Calculated properties

r²SCAN predicts that cubic BiAgLi2 (space group F-43m) has an E_form of -0.4 eV atom⁻¹. PET-MAD-S 1.6 (machine-learned potential) predicts that rhombohedral InYN2 (space group R-3m) has an E_form of -1.0 eV atom⁻¹. SevenNet-l3i5 (machine-learned potential) predicts that SiSn (space group Pmm2) has an E_form of 0.2 eV atom⁻¹. DFT-LDA predicts that monoclinic AlB3P4 (space group C2/m) (remark: doubtful: it includes the strain energy of another functional's geometry) has an E_form of 0.1 eV atom⁻¹. GGA-PBEsol predicts that Cu6TaNbSe8 (space group P-42m) has an E_form of -0.5 eV atom⁻¹. DFT-LDA predicts that GeSi4C5 (space group R3m) has an E_form of -0.1 eV atom⁻¹. SevenNet-0 (machine-learned potential) gives orthorhombic TiNbHfN3 (space group Imm2) an E_form of -1.5 eV atom⁻¹. r²SCAN gives hexagonal Pt5Sr (space group P6/mmm) (remark: doubtful: it includes the strain energy of another functional's geometry) an E_form of -0.6 eV atom⁻¹. SevenNet-0 (machine-learned potential) predicts that trigonal Mg4As2S (space group P3m1) has an E_form of -0.6 eV atom⁻¹. GGA-PBE gives Mn2Co4TlGa (space group R-3m) an E_form of 0.1 eV atom⁻¹. rev-vdW-DF2 gives hexagonal WTaTe4 (space group P-6m2) an E_form of -0.2 eV atom⁻¹. rev-vdW-DF2 predicts that monoclinic PtHfSe4 (space group P2/m) has an E_form of -0.8 eV atom⁻¹. r²SCAN predicts that tetragonal AlRuN (space group P4/nmm) (remark: doubtful: it includes the strain energy of another functional's geometry) has an E_form of 0.3 eV atom⁻¹. PET-OMat-S (machine-learned potential) gives CoAu2Ag (space group C2/m) an E_form of 0.2 eV atom⁻¹. rev-vdW-DF2 gives monoclinic Sn2VMoSe8 (space group Pm) an E_form of -0.4 eV atom⁻¹. GGA-PBE predicts that rhombohedral NiFeGe2O6 (space group R-3) (remark: not the ground state; doubtful) has an E_form of -1.2 eV atom⁻¹. GGA-PBEsol gives monoclinic ordered Cd0.5Mg0.5Se (space group Cm) an E_form of -0.9 eV atom⁻¹. PBE+U gives monoclinic CrTi2Li2O7 (space group P2_1/m) an E_form of -2.8 eV atom⁻¹. LAK predicts that hexagonal AlTi4N3 (space group P6_3/mmc) (remark: doubtful: it includes the strain energy of another functional's geometry) has an E_form of -1.5 eV atom⁻¹. GGA-PBEsol gives tetragonal Al4CuIr (space group I422) (remark: doubtful: it includes the strain energy of another functional's geometry) an E_form of -0.4 eV atom⁻¹. revTPSS gives monoclinic Hf2CN (space group Cm) (remark: doubtful: it includes the strain energy of another functional's geometry) an E_form of -1.6 eV atom⁻¹. GGA-PBEsol predicts that monoclinic SnZrSr2O6 (space group C2/m) (remark: doubtful: it includes the strain energy of another functional's geometry) has an E_form of -2.9 eV atom⁻¹. SevenNet-l3i5 (machine-learned potential) gives orthorhombic NiFe2 (space group Cmcm) an E_form of -0.1 eV atom⁻¹. SevenNet-0 (machine-learned potential) gives tetragonal TiZr2NbO8 (space group I-4) an E_form of -3.0 eV atom⁻¹. rSCAN gives hexagonal ordered Ta0.5Nb0.5C (space group P-6m2) (remark: doubtful: it includes the strain energy of another functional's geometry) an E_form of -0.3 eV atom⁻¹. GGA-PBEsol gives LaPb2NbO6 (space group P4/mmm) an E_form of -1.9 eV atom⁻¹. GGA-PBE gives monoclinic Sc3AlO6 (space group Cm) an E_form of -3.3 eV atom⁻¹. GGA-PBEsol predicts that Ti2Fe4PbC (space group R-3m) has an E_form of 0.2 eV atom⁻¹. GGA-PBEsol predicts that CoVAs2 (space group Pmn21) has an E_form of -0.4 eV atom⁻¹. PBE+U predicts that monoclinic Co2Mn3LiO8 (space group Cm) has an E_form of -1.8 eV atom⁻¹. PET-OMAD-S (machine-learned potential) gives tetragonal CuTa (space group P4/mmm) an E_form of 0.1 eV atom⁻¹. MACE-MPA-0 (machine-learned potential) gives GaInO3 (space group P63/mmc) an E_form of -1.9 eV atom⁻¹.